{"formula": "gas-phase reaction Al(iPr-amd)(CH3)2 → Al(CH3CH(CH3)NC(CH3)NCHCH3)(CH3)2 + CH3", "case": "iPr-amd: N,N'-diisopropylacetamidinate", "xc": "a collision-limit estimate on CCSD(T)//PBE0-D3(BJ) with Lindemann falloff", "remark": "not checked against measurements", "log10 of an upper bound on the rate constant in s⁻¹ at 300 °C, in 100 Pa of N2": -10.0}
{"formula": "clean (110) surface of molybdenum", "case": "Mo(CO)6 adsorbed on a full inhibitor layer of 1,3-dimethylimidazol-2-ylidene (bound by IMe → C5H7N2* + ½ H2; 2.6 per nm²), 1.54 nm² cell", "xc": "transition-state theory on r²SCAN+rVV10", "remark": "not checked against measurements; the adsorbed precursor has a lower state, perhaps behind a barrier; with estimated vibrations", "molecular desorption activation energy from the local Arrhenius slope at 250 °C [eV]": 0.47, "log10 of the pre-exponential factor for molecular desorption in s⁻¹ at 250 °C": 16.4, "lg(k_des/s⁻¹), molecular desorption, T = 150 °C": 10.8, "lg(k_des/s⁻¹), molecular desorption, T = 250 °C": 11.9, "lg(k_des/s⁻¹), molecular desorption, T = 350 °C": 12.6}
{"formula": "gas-phase reaction In(OtBu) → In(OH) + Me2C=CH2", "xc": "CCSD(T)//PBE0-D3(BJ)", "remark": "not checked against measurements", "ΔH(298 K) of reaction [kJ mol⁻¹]": 59.5}
{"formula": "a-Al2O3 slab with 7.2 surface OH per nm²", "case": "bis(tert-butylimido)bis(dimethylamido)molybdenum adsorbed on a full inhibitor layer of bis(dimethylamino)dimethylsilane (bound by SiMe2(NMe2)2 + H* → SiC4H12N* + C2H7N; 1.8 per nm²), 1.11 nm² cell", "xc": "rev-vdW-DF2//r²SCAN+rVV10", "remark": "not checked against measurements; crowded by its periodic images; one patch of a glass that a learned potential made; the slab has a lower form", "non-dissociative adsorption energy (negative if bound) [eV]": -0.57}